* OH-terminated wz-CoO(0001), 5.7 bridge-bonded OH per nm², a model for cobalt's native oxide, tricarbonyl(trimethylenemethane)ruthenium adsorbed on a full inhibitor layer of acetic acid (bound by AcOH + OH* → C2H3O2* + H2O; 5.7 per nm²), less one molecule per cell,, surface cell area 1.40 nm²: transition-state theory on r²SCAN+rVV10 (remark: not checked against measurements; with estimated vibrations) Arrhenius desorption activation energy of the intact molecule at 250 °C 0.61 eV, lg(A/s⁻¹) for desorption of the undissociated molecule, T = 250 °C 17.6, base-10 logarithm of the rate constant for desorption of the intact molecule in s⁻¹ at 150 °C 10.3, base-10 logarithm of the rate constant for desorption of the intact molecule in s⁻¹ at 250 °C 11.7, base-10 logarithm of the rate constant for desorption of the intact molecule in s⁻¹ at 350 °C 12.6
* OH-terminated amorphous Al2O3 (7.2 OH nm⁻²), dichlorobis(cyclopentadienyl)hafnium adsorbed, surface cell area 1.11 nm²: transition-state theory on HSE06-D3(BJ)//r²SCAN+rVV10 (remark: not checked against measurements; one patch of a glass that a learned potential made; the slab has a lower form) Arrhenius desorption activation energy of the intact molecule at 250 °C 1.41 eV, base-10 logarithm of the rate constant for desorption of the intact molecule in s⁻¹ at 150 °C 1.7, base-10 logarithm of the rate constant for desorption of the intact molecule in s⁻¹ at 250 °C 4.9, base-10 logarithm of the rate constant for desorption of the intact molecule in s⁻¹ at 350 °C 7.1, base-10 logarithm of the rate constant for desorption of the intact molecule in s⁻¹ at 450 °C 8.6
* clean (111) facet of Cu, isopropoxodimethylaluminium adsorbed on a full inhibitor layer of acetylacetone (enol) (bound by Hacac → C5H7O2* + ½ H2; 2.7 per nm²), surface cell area 1.48 nm²: transition-state theory on optB88-vdW//r²SCAN+rVV10 (remark: not checked against measurements; the inhibitors move aside, over an unknown barrier; with estimated vibrations) Arrhenius desorption activation energy of the intact molecule at 250 °C 1.48 eV, base-10 logarithm of the rate constant for desorption of the intact molecule in s⁻¹ at 150 °C 0.9, base-10 logarithm of the rate constant for desorption of the intact molecule in s⁻¹ at 250 °C 4.3, base-10 logarithm of the rate constant for desorption of the intact molecule in s⁻¹ at 350 °C 6.6
* bare W(110), (tert-butylimido)tris(dimethylamido)tantalum adsorbed on a full inhibitor layer of butanethiol (bound by BuSH → C4H9* + S* + ½ H2; 2.7 per nm²), 1.48 nm² cell: transition-state theory on r²SCAN+rVV10 (remark: not checked against measurements; with estimated vibrations) Arrhenius desorption activation energy of the intact molecule at 250 °C 0.81 eV, lg(A/s⁻¹) for desorption of the undissociated molecule, T = 250 °C 19.8, base-10 logarithm of the rate constant for desorption of the intact molecule in s⁻¹ at 150 °C 10.2, base-10 logarithm of the rate constant for desorption of the intact molecule in s⁻¹ at 250 °C 12.0